Calculated properties

Calculations on PtCs2Cl4 (space group P4/mmm) with r2SCAN meta-GGA yield a theoretical widest gap near the Fermi level of 2.405 eV and a theoretical gap between filled and empty levels of 2.405 eV.
Calculations on the (001) surface of Ir5Rh4 (space group I4/mmm) (7.6 Å film) with r2SCAN meta-GGA yield a mean distance to the nearest neighbour of 2.633 Å, a distance between the film's outermost nuclei of 5.629 Å and a shortest distance between two atoms of 2.619 Å.
Calculations on V2Zr4C3N3 (space group P3m1) with LAK yield a density of states within about 0.4 eV of the Fermi level of 0.383 states/eV per atom, a spin polarisation near the Fermi level of 20.27 % and a largest spin moment on one atom of 1.813 μB.
With WC, we obtain for Ti3TaIn2 (space group P4/mmm) a density of states within about 0.2 eV of the Fermi level of 0.733 states/eV per atom.
With r2SCAN meta-GGA, we obtain for a neutral Rh_In center (site 3 of 3) in In8RhCa2 (space group P4/mmm) (33-site supercell, all Δμ = 0 relative to the elemental phases) a defect formation energy of 0.7 eV.
With HSE06 hybrid DFT, we obtain for a (001) slab of LaCa4Se5 (space group I4/mmm) (14.8 Å thick film) a density of states within about 0.2 eV of the Fermi level of 0.133 states/eV per atom.
Calculations on NbRuO4 (space group I41md) with SevenNet-l3i5 (machine-learned potential) yield an elastic constant C44 of 70.80 GPa, a Poisson's ratio (Hill average) of 0.351, a longitudinal speed of sound in a polycrystal of 7.276 km/s, a transverse speed of sound in a polycrystal of 3.482 km/s and an elastic Debye temperature of 514.4 K.
Calculations on Ag2SrTe2 (space group I4/mmm) with r2SCAN meta-GGA yield a volume of 28 Å³/atom.
Calculations on MgLa2Pd2 (space group P4/mbm) with r2SCAN+D3(BJ)-ATM yield a density of states within about 0.4 eV of the Fermi level of 0.657 states/eV per atom.
With r2SCAN+rVV10, we obtain for a (100) slab of FeCaO3 (space group Pnma) (7.9 Å thick film) a work function of 6.0 eV.
With BEEF-vdW, we obtain for Ag substituting for Pt (4-fold site) in Sr2IrPt3Al4 (space group C222) (1 in 9) (remark: doubtful: it includes the strain energy of another functional's geometry) a substitution energy of 2.0 eV.
Calculations on a (101) slab of CoGe2 (space group I4/mcm) (9.4 Å thick film) with MS-PBEl yield a work function of 4.5 eV.